When a ruthenium-on-vanadium substitution (Ru_{V}) in tetragonal scheelite BiVO₄ (substitution level 1/4) is calculated with r2SCAN+D3(BJ) (remark: doubtful: the moment doesn't fit the electron count, so bands are partly filled on this k-mesh), the total spin moment per cell is 1.667 μ_B and the maximum spin magnetic moment on a single atom is 0.921 μ_B.